First-principles data

a-In-Ga-O (cation ratio In:Ga = 3:1), O atom (neighbours Ga at 1.89 Å (which has 4 O), In at 2.12 Å (5 O), In at 2.35 Å (7 O), In at 2.48 Å (6 O); 2.51 Å from the defect) at interstitial H (charge -1; as H on metal; nearest metals In at 1.8 Å, In at 1.9 Å, Ga at 2.8 Å, Ga at 3.2 Å and In at 3.5 Å) by HSE06 on r²SCAN geometries (remark: such values missed their lab check; a learned potential made the glass; usually not the lowest form at this charge) -> quadrupole coupling C_Q of ¹⁷O 3.11 MHz, field-gradient asymmetry η 0.52
reduced-density amorphous InGaZnO<sub>4</sub> (ρ = 5.24 g cm⁻³), O atom (bonded to 1 Ga and 2 Zn; 2.71 Å from the defect) at interstitial H (charge -1; as H on metal; nearest metals In at 1.8 Å, Zn at 2.0 Å, Zn at 2.4 Å, Zn at 2.5 Å and In at 3.2 Å) by HSE06 on r²SCAN geometries (remark: such values missed their lab check; a learned potential made the glass; usually not the lowest form at this charge) -> quadrupole coupling C_Q of ¹⁷O 4.90 MHz
amorphous multicomponent oxide with In, Ga and Zn cations in a mole ratio of 3:1:2, O atom (bonded to 2 In, 1 Ga and 1 Zn at 1.90 to 2.33 Å), no defects, quench #7 by LAK on r²SCAN geometries (remark: such values missed their lab check; a learned potential made the glass) -> quadrupole coupling C_Q of ¹⁷O 2.87 MHz
amorphous In-Ga-Zn oxide (In:Ga:Zn = 1:3:2), O atom (bonded to 1 In, 2 Ga and 1 Zn; 3.58 Å from the defect) at an O vacancy holding one H (charge +1; as H on metal; the missing O was bonded to 3 Ga and 1 Zn; nearest metals Ga at 1.8 Å, Ga at 2.2 Å, Ga at 2.3 Å, Zn at 2.3 Å and Ga at 2.9 Å) by HSE06 on r²SCAN geometries (remark: such values missed their lab check; a learned potential made the glass) -> quadrupole coupling C_Q of ¹⁷O 3.00 MHz
amorphous multicomponent oxide with In, Ga and Zn cations in a mole ratio of 2:1:1, O atom (bonded to 2 In, 1 Ga and 1 Zn at 1.85 to 2.33 Å), no defects, quench #2 by r²SCAN with semicore states (remark: such values missed their lab check; a learned potential made the glass) -> quadrupole coupling C_Q of ¹⁷O -2.63 MHz
amorphous multicomponent oxide with In, Ga and Zn cations in a mole ratio of 1:1:2, O atom (bonded to 1 In and 2 Zn; 2.44 Å from the defect) at an O vacancy holding two H (charge 0; as two H on metals; the missing O was bonded to 1 In and 3 Zn; nearest metals Zn at 1.8 Å, In at 2.1 Å, Zn at 2.1 Å, Zn at 2.6 Å and Zn at 3.5 Å) by HSE06 on r²SCAN geometries (remark: such values missed their lab check; a learned potential made the glass) -> quadrupole coupling C_Q of ¹⁷O 4.72 MHz
amorphous In-Ga-Zn oxide (In:Ga:Zn = 5:1:3), O atom (bonded to 4 In at 2.10 to 2.36 Å), defect-free, quenched sample 3 by r2SCAN (remark: such values missed their lab check; a learned potential made the glass) -> quadrupole coupling C_Q of ¹⁷O 2.80 MHz, field-gradient asymmetry η 0.85
a-In-Ga-O (cation ratio In:Ga = 1:2), O atom (bonded to 2 In and 1 Ga; 2.54 Å from the defect) at an O vacancy holding two H (charge 0; as two H on metals; the missing O was bonded to 1 In and 2 Ga; nearest metals Ga at 1.9 Å, In at 2.4 Å, In at 3.1 Å, Ga at 3.3 Å and Ga at 3.4 Å) by HSE06 on r²SCAN geometries (remark: such values missed their lab check; a learned potential made the glass; includes a lasting rearrangement of the glass) -> quadrupole coupling C_Q of ¹⁷O 3.89 MHz
a-In-Ga-O (cation ratio In:Ga = 2:1), O atom (bonded to 1 In and 2 Ga; 3.54 Å from the defect) at interstitial H (charge -1; as a hydroxyl; nearest metals Ga at 2.4 Å, In at 2.5 Å, Ga at 2.6 Å, In at 2.6 Å and In at 2.7 Å) by HSE06 on r²SCAN geometries (remark: such values missed their lab check; a learned potential made the glass; metals trap two of the electrons, and in HSE06 such forms are almost never as stable as charge +1) -> quadrupole coupling C_Q of ¹⁷O -4.17 MHz
a-In-Zn-O (cation ratio In:Zn = 5:1), O atom (bonded to 4 In at 2.05 to 2.40 Å), no defects, quench #2 by r²SCAN with semicore states (remark: such values missed their lab check; a learned potential made the glass) -> quadrupole coupling C_Q of ¹⁷O -2.41 MHz
amorphous multicomponent oxide with In, Ga and Zn cations in a mole ratio of 1:4:1, O atom (bonded to 1 Ga and 2 Zn; 2.68 Å from the defect) at interstitial H (charge -1; as H on metal; nearest metals Ga at 1.6 Å, Zn at 2.5 Å, Ga at 2.7 Å, In at 2.9 Å and In at 3.3 Å) by HSE06 on r²SCAN geometries (remark: such values missed their lab check; a learned potential made the glass; usually not the lowest form at this charge) -> quadrupole coupling C_Q of ¹⁷O 5.66 MHz
amorphous multicomponent oxide with In, Ga and Zn cations in a mole ratio of 1:1:4, O atom (bonded to 4 Zn; 3.93 Å from the defect) at an O vacancy holding two H (charge +2; as one H on metal and a hydroxyl; the missing O was bonded to 1 In and 3 Zn; nearest metals Zn at 1.9 Å, Zn at 2.0 Å, Zn at 2.4 Å, In at 2.6 Å and Ga at 3.1 Å) by r2SCAN (remark: such values missed their lab check; a learned potential made the glass) -> quadrupole coupling C_Q of ¹⁷O 2.73 MHz, field-gradient asymmetry η 0.89
amorphous-phase Ga<sub>2</sub>O<sub>3</sub>, O atom (bonded to 3 Ga; 2.39 Å from the defect) at an O vacancy holding one H (charge -1; as H on metal; the missing O was bonded to 3 Ga; nearest metals Ga at 1.1 Å, Ga at 1.6 Å, Ga at 2.5 Å, Ga at 3.1 Å and Ga at 3.4 Å) by LAK on r²SCAN geometries (remark: such values missed their lab check; a learned potential made the glass; metals trap two of the electrons, and in HSE06 such forms are almost never as stable as charge +1) -> quadrupole coupling C_Q of ¹⁷O 6.32 MHz
a-Ga-Zn-O (cation ratio Ga:Zn = 1:5), O atom (bonded to 1 Ga and 3 Zn; 3.35 Å from the defect) at an O vacancy holding one H (charge +1; as H on metal; the missing O was bonded to 4 Zn; nearest metals Zn at 1.7 Å, Zn at 2.1 Å, Zn at 2.7 Å, Zn at 2.7 Å and Ga at 3.2 Å) by r2SCAN (remark: such values missed their lab check; a learned potential made the glass) -> quadrupole coupling C_Q of ¹⁷O -2.25 MHz, field-gradient asymmetry η 0.67
amorphous multicomponent oxide with In, Ga and Zn cations in a mole ratio of 5:1:6, O atom (bonded to 1 In, 1 Ga and 1 Zn at 1.84 to 2.05 Å), no defects, quench #3 by r2SCAN (remark: such values missed their lab check; a learned potential made the glass) -> quadrupole coupling C_Q of ¹⁷O 4.67 MHz, field-gradient asymmetry η 0.48
a-Ga-Zn-O (cation ratio Ga:Zn = 2:1), O atom (bonded to 2 Ga and 2 Zn; 3.81 Å from the defect) at an O vacancy holding one H (charge +1; as H on metal; the missing O was bonded to 2 Ga and 2 Zn; nearest metals Ga at 1.8 Å, Zn at 2.1 Å, Ga at 2.4 Å, Zn at 2.6 Å and Ga at 3.4 Å) by HSE06 on r²SCAN geometries (remark: such values missed their lab check; a learned potential made the glass) -> quadrupole coupling C_Q of ¹⁷O 2.56 MHz